Computed values

pristine W(110), (cyclopentadienyl)trimethoxohafnium adsorbed on a full inhibitor layer of bis(dimethylamino)dimethylsilane (bound by SiMe2(NMe2)2 → SiC4H12N* + C2H6N*; 1.3 per nm²), less one molecule per cell,, 1.48 nm² of surface per supercell; r²SCAN+rVV10; shortest distance from the molecule's C to the surface's W: 2.24 Å; shortest distance from the molecule's O to the surface's W: 2.10 Å; shortest distance from the molecule's Hf to the surface's W: 2.93 Å; z-position of the precursor Hf relative to the top heavy atom of the undisturbed layer: -1.2 Å; net Bader charge of the adsorbed molecule: -1.13 e